Calculated properties

formula; space group; case; method; remark; result
hydroxylated wurtzite ZnO(0001), with 5.6 bridging OH per nm²; -; "Al atom (in C2H6Al; bonded to 2 C, and to 2 O of the surface) of reacted AlMe2Cl (split into C2H6Al (on O) and Cl (on Zn)), coverage 0.92 per nm²"; HSE06 ΔSCF on r2SCAN+rVV10 geometries; "its lab check passed, but had no case like this; the slab has an unscreened polarization field; the slab's own field lowers the top's lines by roughly 0.2 eV against the substrate's; its calibration, in a metal, may not carry over; other products may be lower"; EB(Al 2p3/2) (adsorbate-free surface E_vac = 0, calibrated to one experimental line) 75.83 eV
a free-standing (100) film of 6 cation layers cut from monoclinic (P21/c) HfO2; -; with 1 × (O replaced by 2 F) on each face per 27 Å² cell; r2SCAN+rVV10; not checked against measurements; "⟨q_Bader⟩ of cations in cation layer 1 (surface layer = 1, average of both faces) 2.65 e; ⟨q_Bader⟩ of cations in cation layer 2 (surface layer = 1, average of both faces) 2.65 e; ⟨q_Bader⟩ of cations in cation layer 3 (surface layer = 1, average of both faces) 2.65 e"
amorphous In-Ga-Zn oxide (In:Ga:Zn = 5:1:3); -; "In atom (neighbours O at 2.12, 2.14, 2.19, 2.21, 2.23 and 2.24 Å; nearest metal Zn at 2.91 Å; 3.86 Å from the defect) at interstitial H (charge 0; as H on metal; nearest metals Zn at 1.7 Å, In at 2.2 Å, Zn at 2.6 Å, Ga at 3.0 Å and Ga at 3.2 Å)"; LAK on r2SCAN geometries; "a learned potential made the glass; the structure isn't a minimum in HSE06; the isotropic part lacks core polarization; this form is never the stable one in HSE06"; "a_iso(¹¹⁵In) -34.2 MHz; principal hyperfine parameter Aii of ¹¹⁵In (smallest in magnitude) -33.4 MHz; middle eigenvalue of the In-115 hyperfine matrix (ordered by magnitude) -33.9 MHz; largest-magnitude principal value of the ¹¹⁵In hyperfine tensor -35.2 MHz"
α-cristobalite SiO2(101) with 4.9 single silanols per nm²; -; reaction O-H* + TiI4 → O-TiI3* + HI (first ligand exchange), 1.63 nm² cell; transition-state theory on r2SCAN+rVV10; this method missed its lab check on barriers; "base-10 logarithm of the forward reaction rate constant (s⁻¹) from the adsorbed complex at 300 °C 6.9; base-10 logarithm of the forward reaction rate constant (s⁻¹) from the adsorbed complex at 400 °C 7.7"
reaction 2 NH2* → NH3* + NH* on Mo/N-terminated β-Mo2N(001); -; -; harmonic transition-state theory on rev-vdW-DF2; "this method missed its lab check on barriers; the barrier may be too low, as DFT didn't follow the whole path"; "common logarithm of the rate constant of the forward reaction in s⁻¹ per site, at 200 °C and unit coverages 6.8; common logarithm of the rate constant of the forward reaction in s⁻¹ per site, at 300 °C and unit coverages 7.9; common logarithm of the rate constant of the forward reaction in s⁻¹ per site, at 400 °C and unit coverages 8.6"
Nb₇As₄; C2/m; r2SCAN structure, axes b < c < a; r2SCAN + Boltzmann transport with a constant mean free path; "this method missed its lab check; a component's sign depends on the scattering that is assumed; the bands' parts of the mean Hall coefficient nearly cancel, so unequal scattering could change even its sign"; orientation-averaged normal Hall coefficient at 295 K (low field, negative for n-type conduction) -0.683 ×10⁻¹⁰ m³/C
C at an interstitial site of the Σ9(221)[11̄0] STGB in RuAl with the CsCl structure; -; 1.25 solute atoms per nm²; PBEsol + Landauer transport; "the same calculation in r2SCAN missed its lab check on pure metals' clean boundaries; may not be converged"; "RA_doped − RA_clean 0.193 fΩ m²; areal resistance 1.01 fΩ m²; ⟨R⟩, average electron reflection probability 58.2 %; area-normalized Landauer conductance 0.5754 ×10¹⁵ S/m²"
gas-phase electron-impact dissociative ionization e + GaCl₃(CO) → GaCl₂(CO)⁺ + Cl + 2e; -; -; r2SCAN-D4//ωB97X-D3(BJ); not checked against measurements; reaction threshold energy from thermochemistry at 0 K 11.78 eV
H-elimination step cyclo[CH(CH₂CH₃)CH₂CH₂CH₂CH₂]* → cyclo[C(CH₂CH₃)CH₂CH₂CH₂CH₂]* + H* on a NiAl(110) slab with Al/Ni termination; -; -; harmonic transition-state theory on RPBE//rev-vdW-DF2; "the barrier may be too low, as DFT didn't follow the whole path; the reactant is unbound in this method, so this means little"; "lg(k_fwd/s⁻¹) at 200 °C -3.5; lg(k_fwd/s⁻¹) at 300 °C -0.8; lg(k_fwd/s⁻¹) at 400 °C 1.2"
aqueous cleavage of the Hf-O bond of Hf(OH)3-OY(OH)2(H2O) (a cluster model of doped or mixed HfO2) by HF2⁻; -; 3 further explicit waters, etchant at 1 mol/L, a path on which the metal first binds the new group; ωB97M-V/C-PCM//B3LYP-D4; "this method missed its lab check; rough, as its top isn't a saddle; the metal has fewer neighbors than in many solids, so may react far more easily than its film; the metal may hold too few waters; ωB97M-V's barriers on metals are below measured ones; forms with a further bridge, which can be much lower, were left out"; "effective activation Gibbs energy at 25 °C (maximum rise above the lowest preceding minimum, reactants included) 65.2 kJ mol⁻¹; log10 of the per-bond transition state theory rate in s⁻¹ at 25 °C in 1 M etchant 1.4"
pristine iridium (111) substrate; -; "C atom (in C8H13Pt; bonded to 3 H and Pt; one of 2 alike) of the adsorbed product of the step Pt(MeCp)Me3 → Pt(MeCp)Me2* + Me*, coverage 0.98 per nm²"; RPBE ΔSCF on r2SCAN+rVV10 geometries; "not checked against measurements; the product may have lower forms"; ΔBE(C 1s) vs. C bonded to 3 H and Pt in MeCpPtMe3(g), after adding the work function Φ of the adsorbate-free surface -0.83 eV
InGaZnO₄ quenched into the amorphous state at 270 K ps⁻¹; -; "O atom (bonded to 3 In and 1 Zn; 2.50 Å from the defect) at an O vacancy (charge +2; the missing O was bonded to 2 In and 1 Ga; nearest metals In at 2.6 Å, In at 2.6 Å, Zn at 2.8 Å, In at 2.9 Å and Ga at 3.1 Å)"; HSE06 on r2SCAN geometries; "such values missed their lab check; a learned potential made the glass; the sign means little, as η is near 1"; electric quadrupole coupling constant C_Q of the O-17 nucleus 2.39 MHz
gaseous BF2(NH3); -; name: amminedifluoroboron; ωB97X-D3(BJ); -; "distance from central B to ligand F 1.374 Å; B-N internuclear distance 1.662 Å; angle between two B–F bonds 115 degrees; angle between the B–F and B–N bonds 105 degrees"
amorphous phase of In-Ga-Zn-O with 1:1:4 cation stoichiometry; -; "O atom (neighbours Ga at 1.92 Å (which has 4 O), Zn at 1.98 Å (3 O), In at 2.13 Å (5 O); 2.26 Å from the defect) at an O vacancy holding one H (charge 0; as H on metal; the missing O was bonded to 2 Ga and 2 Zn; nearest metals Zn at 1.4 Å, Ga at 1.9 Å, Ga at 2.3 Å, Zn at 2.6 Å and Zn at 3.0 Å)"; HSE06 on r2SCAN geometries; "a learned potential made the glass; this form is never the stable one in HSE06"; "s-projected atomic spin population (PAW sphere) 0.002 electrons; atomic p spin population (PAW sphere) 0.061 electrons"
Cu on Pt's site in free-standing monolayer 1T-PtSe2; -; -; r2SCAN+rVV10; not checked against measurements; formation energy when neutral (from fcc Cu and fcc Pt) 1.89 eV
monoclinic (P21/c) Hf0.5Zr0.5O2 with Sn on 12.5% of the cation sites; -; stress-free, one quasi-random Hf14Zr14Sn4O64 cell; DFT (PBEsol); not checked against measurements; "pseudocubic lattice parameter, shortest axis 5.114 Å; middle pseudocubic lattice parameter 5.181 Å; length of the longest pseudocubic cell edge 5.299 Å"